We ran HSE06 hybrid DFT on a complex of a substitutional tin dopant and carbon at an interstitial site in silicon (charge +1, spin 1/2, about Cs symmetry, nucleus: Si with 4 Si at 2.33 to 2.36 Å, 3.2 Å from the atom with the most spin, mean of 2 alike) (remark: sensitive to the k-mesh) and found that its local spin population from Voronoi analysis is 0.037 electrons, its integrated s spin density inside the atomic PAW sphere is 0.004 electrons, its spin-up minus spin-down p occupation in the atom's PAW sphere is 0.015 electrons and its d-projected spin magnetization within the atom's PAW sphere is 0.001 electrons.